Simulation summary

Within DD-RSH-CAM, interstitial Si in InAlP2 (space group P-4m2) (remark: the guest may have taken a host atom's site) is found to have a d_min(Si–P), q = +4 of 2.26 Å.

Interstitial silicon in ordered Ga0.75Al0.25P (space group #215) (atomically ordered alloy) was studied in DD-RSH-CAM (remark: the guest may have taken a host atom's site), where its d_min(Si–P), q = +4 equals 2.25 Å, its d_min(Si–P), q = 0 equals 2.26 Å and its d_min(Si–Ga), q = -2 equals 2.33 Å.